Simulation summary

[SevenNet-l3i5 (machine-learned potential)] triclinic K₃BiO₄ [P1̄, #2], neutral O self-interstitial (Oᵢ), 32-atom cell, from the pure elements: formation energy = 0.47 eV
[HSE06] (112̄0)-oriented rhombohedral PtFeO₂ surface [R3̄m, #166], 6.9 Å film: density of electronic states g(E) within roughly 0.2 eV on either side of the Fermi level = 0.131 states/eV per atom, spin polarization near EF = -55.80 %, highest spin moment of any atom = 4.112 μB
[rMS-RPBEl] monoclinic Ga₅P₂As₂Sb [C2, #5], Si on the Ga site (Si(Ga)) (next to 2 As and 2 P), 1 in 15 (remark: doubtful: it includes the strain energy of another functional's geometry): energy of substitution = 1.54 eV
[HISS] hexagonal LuAgSn [P6₃mc, #186]: computed energy gap = 0.00 eV
[r²SCAN] CaGa2As2O7 [R32]: computed energy gap = 4.35 eV
[r²SCAN] rhombohedral Pt₃In₄ [R3̄m, #166]: unit-cell edge length a = 4.203 Å, c-axis length = 28.91 Å
[r²SCAN] hexagonal Hf₃O [P6₃22, #182], N on the O site (N(O)), 1 in 6: unit-cell edge length a = 5.568 Å, c-axis length = 5.113 Å, average bond length at the dopant site (6 nearest neighbors) = 2.221 Å, per-atom volume change ΔV/V0 = 0.165 %
[GGA-PBEsol] rock-salt CdS [Fm-3m], Ca substituting for Cd, 1 in 16: unit-cell edge length a = 5.413 Å, average bond length at the dopant site (6 nearest neighbors) = 2.773 Å, per-atom volume change ΔV/V0 = 0.902 %
[r²SCAN] (101̄0)-oriented hexagonal LaRh₂ surface [P6₃/mmc, #194], 13.9 Å film: density of electronic states g(E) within roughly 0.2 eV on either side of the Fermi level = 0.858 states/eV per atom
[LDA] Ir3Co4 [R-3m], (11-20) surface, 3.9 Å film: density of electronic states g(E) within roughly 0.2 eV on either side of the Fermi level = 1.712 states/eV per atom, spin polarization near EF = -35.01 %, highest spin moment of any atom = 1.863 μB
[mBEEF] hR24-tungsten triboride: density of electronic states g(E) within roughly 0.2 eV on either side of the Fermi level = 0.087 states/eV per atom
[r²SCAN] SrCaIn2Al2Te5Se3 [P1]: me* = 0.25 m_e
[optB88-vdW] rock-salt indium phosphide, Ir on the In site (Ir(In)), 12.5% Ir: density of electronic states g(E) within roughly 0.4 eV on either side of the Fermi level = 0.600 states/eV per atom
[r2SCAN+rVV10] LaNi2SbN [Cmcm], (100) surface, 5.6 Å film: work function φ = 4.15 eV
[LDA] (001)-oriented tetragonal YAgSe₂ surface [P4̄2₁m, #113], 12.8 Å film: ionization potential = 5.51 eV
[HSE06] (112̄0)-oriented rhombohedral Mo₄C₃ surface [R3m, #160], 4.5 Å film: density of electronic states g(E) within roughly 0.2 eV on either side of the Fermi level = 0.286 states/eV per atom